{"compound": "cubic HfN", "space_group": "Fm-3m", "system": "dissolved Be, Δμi ≤ 0 and vacancy E_f ≥ 0 as the only bounds on the rich limits, no limits from other compounds", "method": "r²SCAN", "remark": "this method missed its lab check", "Q (V_Hf mechanism, equilibrium, Hf-rich, from the most stable site) [eV]": 4.94, "equilibrium activation energy Q for diffusion via N vacancies in the Hf-rich limit, measured from its lowest-energy site [eV]": 3.87, "equilibrium activation energy Q for diffusion via Hf vacancies in the N-rich limit, measured from its lowest-energy site [eV]": 3.20, "Q (V_N mechanism, equilibrium, N-rich, from the most stable site) [eV]": 5.68}
{"compound": "cubic HfC", "space_group": "Fm-3m", "system": "dissolved Ge, Δμi ≤ 0 and vacancy E_f ≥ 0 as the only bounds on the rich limits, no limits from other compounds", "method": "PBEsol on r2SCAN geometries", "remark": "the same calculation in r2SCAN missed its lab check", "Q (V_Hf mechanism, equilibrium, Hf-rich, from the most stable site) [eV]": 15.01, "equilibrium activation energy Q for diffusion via C vacancies in the Hf-rich limit, measured from its lowest-energy site [eV]": 3.33, "equilibrium activation energy Q for diffusion via Hf vacancies in the C-rich limit, measured from its lowest-energy site [eV]": 11.36, "Q (V_C mechanism, equilibrium, C-rich, from the most stable site) [eV]": 4.55}